rhombohedral Mn$_2$Ni$_4$InSb in R-3m, no. 166, +1% biaxial strain in the (0001) plane by PBE → out-of-plane strain ε$_⊥$ for the (0001) orientation -0.655 %
trigonal Sn$_2$PtSe$_6$ in P-3m1, no. 164, +1.2% uniaxial strain along [11-20] by PBE+D3(BJ) → cell parameter a 3.821 Å, cell parameter along the c axis 16.58 Å, volumetric mass density 7.124 g/cm3, mean NN distance 2.659 Å, shortest Sn–X distance (X in the first shell) 2.719 Å, longest Sn–X distance (X = first-shell neighbor) 2.735 Å